DFT results

short-circuited Pt(111)/wurtzite Al0.67Sc0.33N(0001)/Pt(111) capacitor, 8 cation planes thick, ordered alloy with zigzag chains of the rarer cation, fcc Pt strained to fit the film, abrupt single-domain model, with Sc in place of all the outermost cations at its top interface / LDA on r2SCAN+rVV10 geometries (remark: not checked against measurements) / energy difference between the polarities (polarized up minus down): -0.55 J/m²
a Ge dangling bond (backed by two Si and one Ge) near the interface of SiO2 on relaxed Si0.5Ge0.5(001), 0.5 Å into the Si0.5Ge0.5 from interface 2, total charge 0, reaction: Ge• + HF → Ge-F + H / HSE06 + transition-state theory with a kT/h prefactor (remark: one path at one site in one model; the released atom ends up bonded, not free; not checked against measurements) / log10 of the zero-point-corrected forward rate per second (at 125 °C): 0.4 / log10 of the zero-point-corrected forward rate per second (at 400 °C): 5.8 / log10 of the zero-point-corrected reverse rate per second (at 125 °C): -0.4 / log10 of the zero-point-corrected reverse rate per second (at 400 °C): 5.3